DFT results

Within DFT (r2SCAN), the (111) surface plane of Heusler InNi2Mg (non-spin-polarized) is found to have a surface energy of 1.51 J/m^2.
Within DFT (r2SCAN), BeCu2SiSe4 (I-42m, tetragonal) is found to have an average volume per atom of 19.7 Å3/atom.
Within optB86b-vdW, HgAgBr3 (Cmc2_1, orthorhombic) is found to have an average volume per atom of 29.5 Å3/atom.
The (103) surface plane of Ag3GeTe4 (I-42m, tetragonal) was studied in r²SCAN+rVV10, where its surface energy equals 0.45 J/m^2.
NbCu2AgSe4 (P-42m, tetragonal) was studied in hybrid DFT (HSE06), where its calculated band gap equals 2.15 eV.
half-Heusler NiTiSb was studied in DFT (r2SCAN), where its formation enthalpy equals -0.56 eV per atom.
Within hybrid DFT (HSE06), Li3LaAs2 (P-3m1) is found to have a calculated band gap of 0.87 eV.
Within an optimally tuned hybrid with spin-orbit coupling, BeZnO2 (Pna2_1, orthorhombic) is found to have a calculated band gap of 6.00 eV.
Within DFT (r2SCAN), the (111) surface plane of Al3Ga (Pm-3m, cubic) is found to have a work function of 4.06 eV.
The (130) surface plane of CoZr4N2 (Cmcm, orthorhombic) was studied in DFT (r2SCAN), where its r2SCAN E_ads(H2, molecular) equals -0.28 eV.
Within DFT (r2SCAN), the (0001) surface of Ba5Ta4O15 (P-3m1) is found to have a H2O adsorption energy (ΔE_ads) at a cationic metal or metalloid center of -0.84 eV, a NH3 adsorption energy (ΔE_ads) at a cationic metal or metalloid center of -0.64 eV and an E_ads(H2O) − E_ads(NH3) on a metal or metalloid ion of -0.20 eV.
Ge3TeSe2 (P-3m1) was studied in r²SCAN+rVV10, where its modulus of elasticity in shear equals 20 GPa and its modulus of elasticity equals 49 GPa.
Zr4Mo7O32S (P1, triclinic) was studied in r²SCANh, where its bandgap calculated with spin–orbit coupling (SOC) equals 4.10 eV, its ρ equals 4.58 g/cm3 and its energy relative to the most stable decomposition products equals 39 meV per atom.
CeNi2As2 (P4/nmm) was studied in DFT (r2SCAN), where its formation enthalpy equals -0.90 eV per atom.
The (11-1) surface plane of Cd2Ge2AsP3 (C2, monoclinic) was studied in DFT (r2SCAN), where its surface energy equals 0.68 J/m^2.
Mo3MgS4 (P-1, triclinic) was studied in hybrid DFT (HSE06), where its calculated band gap equals 1.86 eV.